Simulation summary

[rev-vdW-DF2//r2SCAN+rVV10] TiN (100), bare, Mo(CO)6 adsorbed on a full inhibitor layer of 1,2,4-triazole (bound by triazole → C2H2N3* + ½ H2; 5.6 per nm²), supercell area of 1.78 nm² (remark: not checked against measurements): molecular adsorption energy (negative if bound) = -0.54 eV
[optB88-vdW//r2SCAN+rVV10] OH/NH-covered β-Si3N4(0001), with 6.0 OH nm⁻² and 6.0 NH nm⁻², (benzene)(1,3-cyclohexadiene)ruthenium adsorbed, supercell area of 1.50 nm² (remark: not checked against measurements; the slab has a lower form): molecular adsorption energy (negative if bound) = -0.86 eV
[optB88-vdW//r2SCAN+rVV10] 4H-SiC(0001), with one H on each top Si atom, tetrakis(tert-butoxo)hafnium adsorbed, 1.56 nm² cell (remark: not checked against measurements; on the hexagonally stacked one of this polytype's two terraces): molecular adsorption energy (negative if bound) = -0.97 eV
[RPBE//r2SCAN+rVV10] bare Cu(100) slab, tricarbonyl(trimethylenemethane)ruthenium adsorbed, supercell area of 1.01 nm² (remark: not checked against measurements; the adsorbed molecule has a nearly broken bond): molecular adsorption energy (negative if bound) = 0.77 eV
[rev-vdW-DF2//r2SCAN+rVV10] hydroxylated monoclinic HfO2(-111), with 2.3 terminal OH and 2.3 bridging OH per nm², HfCl4 adsorbed on a full inhibitor layer of aniline (bound by aniline + OH* → C6H6N* + H2O; 4.6 per nm²), 1.31 nm² cell (remark: not checked against measurements): molecular adsorption energy (negative if bound) = -0.30 eV
[r2SCAN+rVV10] amorphous Al2O3 bearing 7.2 fluorine atoms per square nanometer, methoxo(methyl)bis(methylcyclopentadienyl)hafnium adsorbed, supercell area of 2.22 nm² (remark: not checked against measurements; one patch of a glass that a learned potential made; the slab has a lower form): molecular adsorption energy (negative if bound) = -2.22 eV
[rev-vdW-DF2//r2SCAN+rVV10] bare Co(0001), dicarbonyl(cyclopentadienyl)cobalt adsorbed on a full inhibitor layer of butanethiol (bound by BuSH → C4H9S* + ½ H2; 6.1 per nm²), 1.47 nm² cell (remark: not checked against measurements): molecular adsorption energy (negative if bound) = -0.30 eV
[rev-vdW-DF2//r2SCAN+rVV10] bare TaN(100), cubic phase, distorted, HfCl4 adsorbed on a full inhibitor layer of 3-hexyne (bound by hexyne → C6H9* + ½ H2; 3.2 per nm²), less one molecule per cell,, supercell area of 1.54 nm² (remark: not checked against measurements; includes a rearrangement of the surface; it binds more strongly between the inhibitors; its electronic state is in doubt; the ideal slab's distortion is peculiar to this cell): molecular adsorption energy (negative if bound) = -0.96 eV
[r2SCAN+rVV10] bare Mo(110) slab, MoO2Cl2 adsorbed on a full inhibitor layer of butyltrihydroxysilane (bound by Si(nBu)(OH)3 → SiC4H11O3* + ½ H2; 5.2 per nm²), supercell area of 1.54 nm² (remark: not checked against measurements; includes a rearrangement of the surface; the adsorbed precursor is ionized, so this holds only at about one per cell; the reference layer relaxed to a lower form): molecular adsorption energy (negative if bound) = -0.89 eV
[r2SCAN+rVV10] hydroxylated hexagonal La2O3(0001), with 10.0 OH per nm², bis(ethylcyclopentadienyl)ruthenium adsorbed, 1.20 nm² cell (remark: not checked against measurements; the slab has a lower form; the surface has many forms, and lower ones may exist): molecular adsorption energy (negative if bound) = -1.00 eV
[r2SCAN+rVV10] bare Ru(0001) slab, HfCl4 adsorbed on a full inhibitor layer of (dimethylamino)dimethyl(3,3,3-trifluoropropyl)silane (bound by SiMe2(C2H4CF3)(NMe2) → SiC7H15NF3* + ½ H2; 1.9 per nm²), less one molecule per cell,, supercell area of 1.57 nm² (remark: not checked against measurements): molecular adsorption energy (negative if bound) = -3.20 eV
[rev-vdW-DF2//r2SCAN+rVV10] bare W(110) slab, tricarbonyl(cycloheptatriene)molybdenum adsorbed on a full inhibitor layer of butanethiol (bound by BuSH → C4H9S* + ½ H2; 6.1 per nm²), supercell area of 1.48 nm² (remark: not checked against measurements; its electronic state is in doubt): molecular adsorption energy (negative if bound) = -0.39 eV
[ωB97M-V//r2SCAN+rVV10] dehydrated amorphous SiO2 with 1.4 free OH groups per nm² and strained, exposed Si atoms, bis(ethylcyclopentadienyl)ruthenium adsorbed on a full inhibitor layer of aniline (bound by aniline → C6H6N* + H*; 1.4 per nm²), supercell area of 1.45 nm² (remark: not checked against measurements; one patch of a glass that a learned potential made; the slab has a lower form): molecular adsorption energy (negative if bound) = -1.09 eV
[r2SCAN+rVV10] MoO2(acac)2-exposed amorphous Ta2O5 (4.7 OH·nm⁻²) carrying O-MoO2(acac)* from reaction with O-H*, with Hacac released, H2 adsorbed, supercell area of 1.27 nm² (remark: not checked against measurements; one patch of a glass that a learned potential made; the precursor's own reaction is doubtful; the reference surface relaxed to a lower form; the slab has a lower form): molecular adsorption energy (negative if bound) = -0.12 eV
[r2SCAN+rVV10] H-terminated Si0.5Ge0.5(100)-(2×1) (one H per dimer atom), bis(cyclopentadienyl)ruthenium adsorbed, supercell area of 1.22 nm² (remark: not checked against measurements; one random arrangement of the alloy): molecular adsorption energy (negative if bound) = -0.58 eV
[HSE06-D3(BJ)//r2SCAN+rVV10] a-MoO3 surface (4.1 OH nm⁻²) representing the native oxide of molybdenum, MoCl5 adsorbed on a full inhibitor layer of pyridine (bound by pyridine → C5H4N* + H*; 2.0 per nm²), supercell area of 1.46 nm² (remark: not checked against measurements; includes a rearrangement of the surface; its electronic state is in doubt; one patch of a glass that a learned potential made): molecular adsorption energy (negative if bound) = -1.82 eV